At the DFT-PBEsol level, Ti3PbO (Cmcm) shows a heat of formation of -1.16 eV/atom.

At the WC level, HfNbSi4Ti2 (Pmmm, #47) (remark: doubtful: it includes the strain energy of another functional's geometry) shows a heat of formation of -0.51 eV/atom.

According to DFT (LDA), Hg4SSe2Te (P4mm, #99) has a heat of formation of -0.22 eV/atom.

At the DFT-r2SCAN level, CuSbF6 (Fm-3m) shows a heat of formation of -2.22 eV/atom.

According to DFT (LDA), Ga4AlBN6 (R3) (remark: doubtful: it includes the strain energy of another functional's geometry) has a heat of formation of -0.87 eV/atom.

According to DFT-r2SCAN, Cu8Ge (I4/mmm, #139) has a heat of formation of 0.00 eV/atom.

According to DFT-r2SCAN, Au4Ga3Sb (I4/mmm) has a heat of formation of -0.09 eV/atom.

At the DFT-PBEsol level, As2NaSn2 (R-3m, #166) shows a heat of formation of -0.25 eV/atom.

At the RPA@r²SCAN level, BrIrTe (P3m1, #156) shows a heat of formation of -0.35 eV/atom.

At the DFT-PBEsol level, Ag2BiNi6SbSn4 (P1, #1) shows a heat of formation of -0.14 eV/atom.

According to DFT-PBEsol, Au7Ti5 (C2/m, #12) has a heat of formation of -0.42 eV/atom.

At the DFT-HSE06 level, B2BiCaO7Sb (R3, #146) shows a heat of formation of -2.11 eV/atom.